Calculated properties

Ga2Al2NP3 (Pm), tin-on-aluminum substitution (site 1 of 4), 1 in 8 by r²SCAN+SOC → computed width of the largest electronic gap close to EF 0.954 eV, computed HOMO-LUMO energy gap ΔEHL 0.000 eV
Ba2AgZn3Sn4 (P-4m2), neutral Sn vacancy (site 3 of 3), 30-atom cell, from the pure elements by HSE06 (remark: doubtful: it includes the strain energy of another functional's geometry) → E_f 1.75 eV